First-principles data

[r2SCAN+rVV10] clean (110) facet of W, reaction Hf(NMe2)4 → C8H23HfN4* + H* (by C-H scission; Hf(NMe2)4 = tetrakis(dimethylamido)hafnium) at a full inhibitor layer of acetylacetone (enol) (bound by Hacac → C5H7O2* + ½ H2; 2.7 per nm²), less one molecule per cell,, supercell area of 1.48 nm²: qB(reacting W, TS) from Bader charge analysis = 0.23 e, qB(reacting C, TS) from Bader charge analysis = 0.32 e, qB(reacting H, TS) from Bader charge analysis = -0.24 e